First-principles data

MACE-MPA-0 (machine-learned potential) gives trigonal TaNbMo2C2 (P3m1) a C44 of 82.13 GPa, a Poisson's ratio (Voigt–Reuss–Hill average) of 0.333, a longitudinal sound speed in the polycrystalline material of 6.299 km/s, a speed of sound (shear waves, polycrystal) of 3.154 km/s and a θD from the mean sound velocity of 447.7 K.

r²SCAN predicts that monoclinic Na2Te5 (C2/m) has a lowest zone-centre optic mode frequency (negative when imaginary) of -30.41 cm^-1.

HSE predicts that trigonal InGe2Te3 (P-3m1) (remark: doubtful: it includes the strain energy of another functional's geometry) has an E_f of -0.12 eV per atom.

GGA-PBEsol predicts that trigonal CaRhPtO6 (P312) (remark: without LO-TO splitting) has a highest optical phonon frequency at Γ of 631 cm^-1.

r²SCAN predicts that Ruddlesden–Popper Sr3Ti2O7 (I4/mmm) (shear strain of +2.25% between the [100] and [001] directions) has an average nearest-neighbor distance of 2.105 Å, a minimum first-shell coordination distance d_min of O of 1.939 Å and a longest O–neighbour distance in the first coordination sphere of 1.985 Å.

vdW-DF2 gives cubic TiRhCuSn (F-43m) (remark: without LO-TO splitting) a highest optical phonon frequency at Γ of 169 cm^-1.

HSE12 predicts that monoclinic Hf2TiS6 (C2/m) has a computed band gap Eg of 1.62 eV.

PET-OMAD-S (machine-learned potential) predicts that monoclinic GaAlB2N4 (Pm) (remark: without LO-TO splitting) has a highest optical phonon frequency at Γ of 1005 cm^-1.

r²SCAN gives tetragonal Ti5MoSi2 (P-4m2) (remark: doubtful) an electrical resistivity at 300 K of 127.9 μΩ-cm.

HSE predicts that cubic Ni3PdIn8 (Pm-3m) (remark: doubtful) has a D(E) averaged from about 0.4 eV below to about 0.4 eV above EF of 0.312 states/eV per atom.

DFT-LDA predicts that PdAuZn (I4mm) has an E_f of -0.35 eV per atom.

GGA-PBEsol gives cubic MnFePdGa (F-43m) a volume of 12.6 Å^3/atom.